Formula, Space group, System, Functional, Calcium-43 NQCC [MHz], Voronoi spin population of the atom [electrons]
wurtzite aluminium nitride, -, "substitutional Ca on the Al site (Ca(Al)), charge 0, spin 1/2, about Cs symmetry, nucleus: Ca with 5 N at 2.18 to 2.91 Å, part of the defect, 2.22 Å from the atom with the most spin", DD-PBE0 on HSE06 geometries, -4.01, 0.047
β-gallia, C2/m, "Ca–Li complex (Ca(Ga)–Li(Ga)), charge -2, spin 1/2, on the Ga site with 4 O at a mean 1.84 Å and the Ga site with 6 O at a mean 2.00 Å, about C1 symmetry, nucleus: Ca with 6 O at 2.15 to 2.36 Å, part of the defect, 2.28 Å from the atom with the most spin", r²SCAN on HSE06 geometries, -3.56, -0.002